| Crystal | System | Theory | Remark | Layer-resolved CBM weight (layer 1, numbered bottom to top) [%] | Layer-resolved CBM weight (layer 2, numbered bottom to top) [%] | Layer-resolved CBM weight (layer 3, numbered bottom to top) [%] | Layer-resolved CBM weight (layer 4, numbered bottom to top) [%] |
|---|---|---|---|---|---|---|---|
| 4-layer WSe2 with AbA CaC AcA CbC stacking | sites lettered from the bottom, anions in capitals | rev-vdW-DF2 with spin-orbit coupling | not checked against measurements | 12 | 38 | 38 | 12 |
| a 4-layer stack of BN in Ab Bc Ca Ab stacking | sites lettered from the bottom, anions in capitals | rev-vdW-DF2 with spin-orbit coupling | not checked against measurements | 4 | 19 | 41 | 36 |
| a 4-layer stack of H-MoTe2 in AbA BcB AbA BcB stacking | sites lettered from the bottom, anions in capitals | rev-vdW-DF2 with spin-orbit coupling | not checked against measurements | 16 | 30 | 40 | 14 |
| 4-layer stack of InSe in AbbA CaaC AbbA BccB stacking | sites lettered from the bottom, anions in capitals | r2SCAN+rVV10 | not checked against measurements | 20 | 29 | 30 | 21 |
| 4-layer MoS2 slab with the stacking sequence AbA CaC BcB CbC | sites lettered from the bottom, anions in capitals | HSE06 on r2SCAN+rVV10 geometries | not checked against measurements | 0.00 | 0.00 | 100 | 0.00 |
| a 4-layer stack of WS2 in AbA CaC AbA BaB stacking | sites lettered from the bottom, anions in capitals | rev-vdW-DF2 with spin-orbit coupling | not checked against measurements | 17 | 49 | 29 | 5 |